DFT results

## diamond cubic Si [Fd-3m]
DFT (PBEsol) results
Poisson's ratio (Hill average): 0.232
Vickers hardness (empirical estimate): 9.245 GPa
longitudinal speed of sound in a polycrystal: 8.697 km/s
transverse speed of sound in a polycrystal: 5.141 km/s
elastic Debye temperature: 623.3 K
experiment: Poisson's ratio = 0.27 (diamond, single crystal, 300 K), Vickers hardness = 11.7 GPa (175 g load), longitudinal speed of sound = 9 km/s (cubic), transverse speed of sound = 5420 m/s (average value), Debye temperature = 647 K (calorimetric, low-temperature limit, T to 0 K)

## orthorhombic Ta2O5 [Cmmm, orthorhombic], ε_[001] = -2.4%, uniaxial
DFT (PBE) results
lattice constant a: 3.885 Å
lattice constant b: 13.15 Å
lattice constant c: 3.798 Å
density: 7.564 g/cm³
mean distance to the nearest neighbour: 1.933 Å
shortest distance from O to its first shell of neighbours: 1.901 Å
experiment: unstrained Ta2O5 (phase not stated): density = 8.2 g/cm³ (given as specific gravity)

## ZnCl2 [R-3m]
rVV10 results
bulk modulus: 28 GPa
experiment: ZnCl2 (low-pressure phase): bulk modulus = 15.1 GPa

## tetragonal Cd2ZnTe3 [I-4m2, tetragonal], ε_[001] = -2%, uniaxial
HSE06@PBE results
theoretical smallest direct gap: 1.627 eV